compound; case; functional; remark; ¹⁷O NMR quadrupolar coupling parameter C_Q [MHz]; EFG asymmetry parameter η
amorphous 1:4:1 indium-gallium-zinc oxide; "O atom (of a hydroxyl; neighbours Ga at 1.92 Å (which has 5 O), Ga at 2.04 Å (5 O), In at 2.55 Å (6 O); H at 0.991 Å; 0.99 Å from the defect) at interstitial H (charge -1; as a hydroxyl; nearest metals Ga at 2.4 Å, Ga at 2.5 Å, In at 2.6 Å, Ga at 2.7 Å and In at 2.9 Å)"; LAK on r2SCAN geometries; "such values missed their lab check; a learned potential made the glass; metals trap two of the electrons, and in HSE06 such forms are almost never as stable as charge +1; includes a lasting rearrangement of the glass; the sign means little, as η is near 1"; -4.78; 0.89